Task: estimate the r2SCAN+U+rVV10 result for Mn₃W₂Cl₁₂ (C2/m).
Answer: maximum on-site magnetic moment 4.49 Bohr magnetons and magnetic polarization J 0.41 T

Task: estimate the r2SCAN with independent particles and G0W0's gap result for La₃NS₃ (Pnma) (gap: G0W0, wavelength: 589, thickness: 500).
Answer: absorption coefficient at 589 nm 0.00 per μm

Task: estimate the r2SCAN result for Ti4Rh5Sn6 (R-3m).
Answer: calculated Eg 0.00 eV

Q: What does r2SCAN give for CoCrTe (F-43m)?
A: The mean atomic volume is 17.3 Å^3/atom.